[HSE06 hybrid DFT] Sc5Bi4Se, (001) film, about 15 Å thick (on the ordered crystal's own axes), with Sb for the outermost Bi: theoretical energy gap = 0.00 eV
[HISS] (010) Al2InScN4 surface (space group C2/m, no. 12), slab thickness = 7.6 Å: theoretical energy gap = 1.20 eV
[r2SCAN meta-GGA] (110) NiCo4 surface (space group I4/m, no. 87), slab thickness = 7.7 Å: theoretical energy gap = 0.00 eV
[HSE06 hybrid DFT] CuSrO2, (100)-oriented slab, thickness ≈ 9 Å, Ni substituted for the outermost Cu: theoretical energy gap = 0.00 eV